First-principles data

1. ErCoGe (P4/nmm), double counting: fixed, bands: pbesol, kelvin: 600: PBEsol+DMFT at 600 K with a fixed double counting, paramagnetic (remark: 4f levels left out; 4f moments left out) paramagnetic DMFT band gap 0.0 eV, DMFT mass enhancement 1.80, Sommerfeld parameter γ per f.u. in dynamical mean-field theory (DMFT) 14.1 mJ/(mol K²), largest long-time local moment (z component, paramagnetic DMFT) 0.50 μB, maximum root-mean-square z component of the instantaneous local moment in DMFT 1.47 μB
2. monoclinic In₁₂P₁₀S₃ (Cc, No. 9): r2SCAN+rVV10 shear elastic modulus 26 GPa, E-modulus 67 GPa
3. rhombohedral Ba₆MgF₁₄ (R3̄, No. 148), (0001) face: r2SCAN surface energy per unit area 0.31 J/m^2
4. tetragonal CdTh₃Pa₂Te₄ (P4/mmm, No. 123): r2SCAN+rVV10 calculated energy gap 0.00 eV
5. rhombohedral Mn₂SiO₄ (R3̄, No. 148): r2SCAN maximum local moment m_max 3.96 μB, magnetization 0.00 T, energy advantage of parallel spin alignment over the best alternative arrangement -114 meV per magnetic atom; vs observed: Mn2SiO4 (tephroite, Pnma): ordered moment = 2.56 μB (single crystal, for Mn, 20 K, M1 site, antiferromagnetic component, in applied magnetic field, polarized neutron diffraction)
6. Ti5VCrBi (Pmm2): r2SCAN cell volume per atom 17.3 Å³ per atom
7. tetragonal Co₁₀Ni₅Pt₄Ge (P4/mmm, No. 123), double counting: fixed, bands: r2scan, kelvin: 600: r2SCAN+DMFT at 600 K with a fixed double counting, paramagnetic paramagnetic DMFT band gap 0.0 eV, largest long-time local moment (z component, paramagnetic DMFT) 0.82 μB, maximum root-mean-square z component of the instantaneous local moment in DMFT 1.62 μB
8. K2SiC23N(PF6)F6 (P1): r2SCAN+rVV10 shear elastic modulus 57 GPa, E-modulus 139 GPa
9. CaIr5Si3 (Pnma): r2SCAN volumetric mass density 13.17 g/cm^3, E_compound − E_competing phases 42 meV/atom, atomization energy per atom 6.53 eV atom⁻¹, electronic DOS g(E_F) 0.30 per eV per atom
10. Mn3O2(OH)2 (I213): r2SCAN+U formation energy -1.60 eV atom⁻¹
11. hexagonal FeCo₃Ni₃B₃ (P6₃mc, No. 186), (101̄2) face: r2SCAN surface energy per unit area 2.48 J/m^2
12. tetragonal Bi₂Pd₂O₂Te (I4mm, No. 107): r2SCAN+rVV10 shear elastic modulus 36 GPa, E-modulus 95 GPa
13. cubic Mg₂Nb₂MnIr₃ (Pn3̄m, No. 224): r2SCAN (remark: the magnetic order is undecided) maximum local moment m_max 3.51 μB, magnetization 0.04 T, magnitude of the spin polarization at the Fermi level 41 %, energy advantage of parallel spin alignment over the best alternative arrangement -67 meV per magnetic atom
14. CuCrS2 (R3m): r2SCAN magnetization M 0.00 μB per atom
15. RbFeSiO4 (Pna21): r2SCAN+U formation energy -2.44 eV atom⁻¹
16. tetragonal ThOsSiO (P4/nmm, No. 129): r2SCAN shear elastic modulus 70 GPa, E-modulus 184 GPa